Simulation summary

copper iridium sulfide Cu$_{3}$Ir$_{3}$S$_{8}$ in No. 166 | r2SCAN | E$_{form}$ -0.4 eV/atom
K4Ce3InSe8 in R-3m | r2SCAN+rVV10 | E$_{form}$ -1.8 eV/atom
La-Ag-Ga-Al compound La$_{2}$AgGa$_{3}$Al$_{4}$ in No. 115 | r2SCAN | E$_{form}$ -0.5 eV/atom
La-Ag-Zn-Al compound La$_{4}$Ag$_{2}$ZnAl in No. 166 | r2SCAN | E$_{form}$ -0.3 eV/atom
Pt5CdP in P4/mmm | r2SCAN | E$_{form}$ -0.4 eV/atom
Nb$_{3}$SiTe$_{6}$ in No. 62 | r2SCAN+rVV10 | E$_{form}$ -0.6 eV/atom
UI2Br2 in C2/c | r2SCAN+rVV10 | E$_{form}$ -1.3 eV/atom [experiment: UI2Br2 (phase not stated): formation enthalpy -660.4 kJ/mol (single crystal, 298 K)]
Cs2SiPo3 in C2/m | r2SCAN+rVV10 | E$_{form}$ -0.6 eV/atom
molybdenum phosphide MoP$_{2}$ in No. 12 | r2SCAN | E$_{form}$ -0.5 eV/atom
magnesium nickel germanide Mg$_{2}$Ni$_{2}$Ge$_{3}$ in No. 12 | r2SCAN | E$_{form}$ -0.2 eV/atom
lanthanum indium selenide La$_{5}$InSe$_{4}$ in No. 87 | r2SCAN+rVV10 | E$_{form}$ -1.9 eV/atom
Ca-Ni-Zn compound Ca$_{3}$Ni$_{2}$Zn$_{7}$ in No. 166 | r2SCAN | E$_{form}$ -0.3 eV/atom
Sc2AlB6 in P6/mmm | r2SCAN | E$_{form}$ -0.6 eV/atom
Sc-Mg-Pt-Ag compound ScMgPtAg in No. 216 | r2SCAN | E$_{form}$ -0.7 eV/atom
Cu2SnTe3 in Imm2 | r2SCAN+rVV10 | E$_{form}$ -0.1 eV/atom [experiment: Cu2SnTe3 (phase not stated): formation enthalpy -118.7 kJ/mol (298 K, EMF)]
thallium plutonium fluoride TlPuF$_{4}$ in No. 123 | r2SCAN+U | E$_{form}$ -3.4 eV/atom
FeSbO$_{2}$Cl in No. 1 | r2SCAN+U+rVV10 | E$_{form}$ -1.4 eV/atom
Ti-Mn-Pt compound Ti$_{4}$MnPt$_{5}$ in No. 47 | r2SCAN | E$_{form}$ -0.9 eV/atom
yttrium nickel silicide Y$_{5}$Ni$_{2}$Si in No. 140 | r2SCAN | E$_{form}$ -0.4 eV/atom
zinc plutonium oxide ZnPuO$_{4}$ in No. 30 | r2SCAN | E$_{form}$ -2.3 eV/atom
CrPdAl2 in P4/mmm | r2SCAN | E$_{form}$ -0.5 eV/atom
davidlloydite (Zn$_{3}$(AsO$_{4}$)$_{2}$·4H$_{2}$O) | r2SCAN | E$_{form}$ -1.3 eV/atom
La-Ni-Al compound LaNiAl$_{5}$ in No. 123 | r2SCAN | E$_{form}$ -0.4 eV/atom
iridium zinc silicide Ir$_{4}$Zn$_{3}$Si in No. 139 | r2SCAN | E$_{form}$ -0.4 eV/atom